Computed values

## fluorite-type PtAl2, uniaxial [001] strain of -2.4%
HSE12s results
lowest optical phonon frequency at Γ (imaginary shown as negative): 238.4 cm⁻¹

## TiSeTe (space group P-3m1)
rev-vdW-DF2 results
lowest optical phonon frequency at Γ (imaginary shown as negative): 34.56 cm⁻¹

## BeZnGe2As4 (space group I-4), under +2.25% shear between [100] and [001]
PBEsol results
lowest optical phonon frequency at Γ (imaginary shown as negative): 80.64 cm⁻¹

## ordered Na0.5Li0.5ScSe2 (space group I-4)
PBEsol results
lowest optical phonon frequency at Γ (imaginary shown as negative): 56.57 cm⁻¹
mean clamped-ion dielectric constant: 4.920
orientationally averaged refractive index in the long-wavelength limit: 2.218
optical birefringence (extraordinary minus ordinary): 0.035

## Sc2HfCu (space group P4/mmm), +1% uniaxial deformation along [001], cell otherwise fixed
r2SCAN results
lowest optical phonon frequency at Γ (imaginary shown as negative): 101.3 cm⁻¹

## Lu2HfO5 (space group Cmcm)
PET-MAD-S 1.6 (machine-learned potential) results
lowest optical phonon frequency at Γ (imaginary shown as negative): 71.89 cm⁻¹
Tr(κL)/3 at 300 K: 8.101 W m-1 K-1
mean phonon thermal conductivity κph at 300 K, excluding phonon-isotope scattering: 8.109 W m-1 K-1

## ordered InP0.25Sb0.75 (space group R3m), (0001) plane strained biaxially by -4.5%, remaining dimensions unchanged
r2SCAN results
lowest optical phonon frequency at Γ (imaginary shown as negative): 24.13 cm⁻¹

## Lu4NbV3Si4 (space group I-42m)
PBEsol results
lowest optical phonon frequency at Γ (imaginary shown as negative): 82.81 cm⁻¹